DFT results

## tetragonal PdKAsS$_{4}$ in I4/mcm
r2SCAN+rVV10 results
hole effective mass in the ab plane: 2.6 mₑ
hole effective mass along c: 1.5 mₑ

## monoclinic ScBi$_{2}$S$_{4}$Br in C2/m
r2SCAN+rVV10 results
m$_{h}$ at 13° to the (100) plane normal: 0.68 mₑ
hole effective mass along the b axis: 0.70 mₑ
effective mass of holes at 13° to the c-axis: 1.7 mₑ

## orthorhombic In$_{2}$Pb$_{2}$Si$_{2}$O$_{9}$ in Pna2$_{1}$
DFT (r2SCAN) results
hole effective mass along c: 3.5 mₑ
hole effective mass along the a axis: 18 mₑ
hole effective mass along the b axis: 34 mₑ

## tetragonal WOI$_{3}$ in P4$_{2}$/mnm
r2SCAN+U+rVV10 results
hole effective mass along c: 0.31 mₑ

## monoclinic NiHgGe$_{2}$O$_{6}$ in C2/c
r2SCAN+U results
hole eff. mass (24° from [101]): 3.4 mₑ
hole effective mass along the b axis: 6.4 mₑ
hole eff. mass (10° from [10−1]): 9.2 mₑ

## triclinic C$_{12}$H$_{19}$N$_{3}$O$_{2}$ in P-1
r2SCAN+rVV10 results
hole eff. mass (10° from [1−1−1]): 3.2 mₑ
effective mass of holes at 21° to the b-axis: 3.7 mₑ

## CaZn2Ti2O7 in Imm2
DFT (r2SCAN) results
hole effective mass along the a axis: 2.1 mₑ
hole effective mass along the b axis: 18 mₑ
hole effective mass along c: 32 mₑ

## trigonal CsRuAs$_{2}$O$_{8}$ in P-3
DFT (r2SCAN) results
hole effective mass in the ab plane: 5.0 mₑ